DFT results

Q: What does MACE-MPA-0 (machine-learned potential) give for ordered KTa0.5Nb0.5O3 [R3m, #160]?
A: The formation energy is -2.7 eV per atom.

Q: What does r2SCAN give for Hf2SSeTe2 [Pmm2]?
A: The formation energy is -1.1 eV per atom.